We ran HSE06 on monoclinic Lu$_3$ScGe$_4$ (Cm, no. 8) ((010) biaxial strain, ε = -2%) and found that its calculated band gap is 0.00 eV.
We ran revPBE0 on tetragonal Ac$_2$HfN$_2$Te$_2$ (I4/mmm, no. 139) and found that its calculated band gap is 2.21 eV.
When Pt4NiCu5 (P4/mmm) (on the lattice of Pt4AuCu5) is calculated with PBEsol+DMFT, the calculated band gap is 0.00 eV.
When pyrite-type RuO$_2$ is calculated with PBEsol+DMFT, the calculated band gap is 0.00 eV. Experiment gives RuO2 (phase not stated) a band gap of 0 eV (metallic, no gap).